First-principles data

compound & system & theory & remark & result \\
\hline
amorphous InGaZnO_x (In/Ga/Zn molar ratio 2/1/1) & O atom (bonded to 1 In, 1 Ga and 2 Zn; to 1 In, 1 Ga and 1 Zn without the defect; 3.39 Å from the defect) at interstitial H (charge -1; as a hydroxyl; nearest metals Ga at 2.3 Å, Zn at 2.5 Å, In at 2.7 Å, In at 2.8 Å and Zn at 2.8 Å) & LAK on r2SCAN geometries & such values missed their lab check; a learned potential made the glass; it may ionize in a larger cell; metals trap two of the electrons, and in HSE06 such forms are almost never as stable as charge +1; includes a lasting rearrangement of the glass & ¹⁷O NMR quadrupolar coupling parameter C_Q 3.05 MHz \\
amorphous InGaZnO_x (In/Ga/Zn molar ratio 1/3/6) & O atom (bonded to 4 Zn; 2.95 Å from the defect) at an O vacancy holding one H (charge +1; as H on metal; the missing O was bonded to 1 Ga and 2 Zn; nearest metals Ga at 1.8 Å, Zn at 1.9 Å, Zn at 2.3 Å, Zn at 2.6 Å and Ga at 3.3 Å) & LAK on r2SCAN geometries & such values missed their lab check; a learned potential made the glass & ¹⁷O NMR quadrupolar coupling parameter C_Q 2.31 MHz \\
amorphous InGaZnO_x (In/Ga/Zn molar ratio 4/2/3) & O atom (bonded to 2 In, 1 Ga and 1 Zn at 1.90 to 2.53 Å), defect-free, quenched sample 3 & r2SCAN & such values missed their lab check; a learned potential made the glass & ¹⁷O NMR quadrupolar coupling parameter C_Q 3.21 MHz; EFG tensor asymmetry 0.75 \\
amorphous InGaZnO4 of low density (4.75 g/cm³) & O atom (bonded to 1 In, 1 Ga and 2 Zn; 3.26 Å from the defect) at an O vacancy holding one H (charge -1; as H on metal; the missing O was bonded to 1 In, 2 Ga and 1 Zn; nearest metals Ga at 1.9 Å, Ga at 2.2 Å, In at 2.3 Å, Ga at 2.9 Å and Zn at 3.0 Å) & r2SCAN & such values missed their lab check; a learned potential made the glass; metals trap two of the electrons, and in HSE06 such forms are almost never as stable as charge +1; the sign means little, as η is near 1 & ¹⁷O NMR quadrupolar coupling parameter C_Q -1.80 MHz; EFG tensor asymmetry 0.96 \\
amorphous InGaZnO_x (In/Ga/Zn molar ratio 5/1/6) & O atom (bonded to 2 In, 1 Ga and 1 Zn at 1.89 to 2.28 Å), defect-free, quenched sample 3 & r2SCAN with semicore states & such values missed their lab check; a learned potential made the glass & ¹⁷O NMR quadrupolar coupling parameter C_Q 3.06 MHz \\
amorphous InGaZnO_x (In/Ga/Zn molar ratio 2/2/1) & O atom (bonded to 2 In, 1 Ga and 1 Zn at 1.97 to 2.21 Å), defect-free, quenched sample 3 & LAK on r2SCAN geometries & such values missed their lab check; a learned potential made the glass & ¹⁷O NMR quadrupolar coupling parameter C_Q 1.69 MHz \\
amorphous Ga-Zn oxide (Ga:Zn = 1:2) & O atom (bonded to 1 Ga and 3 Zn at 1.84 to 2.14 Å), defect-free, quenched sample 1 & r2SCAN & such values missed their lab check; a learned potential made the glass & ¹⁷O NMR quadrupolar coupling parameter C_Q 3.14 MHz; EFG tensor asymmetry 0.31 \\
amorphous In-Ga-Zn oxide (In:Ga:Zn = 1:2:1) & O atom (bonded to 1 In and 2 Ga; 3.94 Å from the defect) at an O vacancy holding two H (charge +2; as one H on metal and a hydroxyl; the missing O was bonded to 1 Ga and 3 Zn; nearest metals Zn at 1.8 Å, Zn at 1.9 Å, Zn at 2.1 Å, Ga at 2.4 Å and In at 3.4 Å) & LAK on r2SCAN geometries & such values missed their lab check; a learned potential made the glass & ¹⁷O NMR quadrupolar coupling parameter C_Q 6.04 MHz \\
amorphous InGaZnO_x (In/Ga/Zn molar ratio 3/1/1) & O atom (neighbours Zn at 1.94 Å (which has 4 O), In at 2.01 Å (5 O), In at 2.10 Å (6 O), Zn at 2.19 Å (4 O); 2.2 Å from the defect) at an O vacancy (charge +2; the missing O was bonded to 2 In, 1 Ga and 1 Zn; nearest metals Zn at 2.1 Å, In at 2.4 Å, Ga at 2.5 Å, In at 2.7 Å and Zn at 3.3 Å) & r2SCAN & such values missed their lab check; a learned potential made the glass; includes a lasting rearrangement of the glass & ¹⁷O NMR quadrupolar coupling parameter C_Q 2.76 MHz; EFG tensor asymmetry 0.14 \\
amorphous InGaZnO_x (In/Ga/Zn molar ratio 3/1/2) & O atom (bonded to 1 In, 1 Ga and 2 Zn; 3.71 Å from the defect) at interstitial H (charge +1; as a hydroxyl; nearest metals Zn at 2.3 Å, Zn at 2.3 Å, Zn at 2.5 Å, In at 2.6 Å and In at 2.7 Å) & HSE06 on r2SCAN geometries & such values missed their lab check; a learned potential made the glass & ¹⁷O NMR quadrupolar coupling parameter C_Q -2.29 MHz \\
amorphous In-Ga-Zn oxide (In:Ga:Zn = 10:1:1) & O atom (bonded to 2 In, 1 Ga and 1 Zn; 3.90 Å from the defect) at interstitial H (charge +1; as a hydroxyl; nearest metals In at 2.5 Å, In at 2.6 Å, In at 2.7 Å, In at 2.9 Å and In at 3.1 Å) & LAK on r2SCAN geometries & such values missed their lab check; a learned potential made the glass; includes a lasting rearrangement of the glass & ¹⁷O NMR quadrupolar coupling parameter C_Q 2.62 MHz \\
amorphous indium-zinc oxide (1:2 In:Zn) & O atom (bonded to 2 In and 2 Zn at 1.97 to 2.20 Å) (the higher in coupling of 2 such), defect-free, quenched sample 1 & HSE06 on r2SCAN geometries & such values missed their lab check; a learned potential made the glass & ¹⁷O NMR quadrupolar coupling parameter C_Q 2.07 MHz \\